* LiScTi2O6 [Pmc21]: r2SCAN meta-GGA E_form -3.3 eV atom⁻¹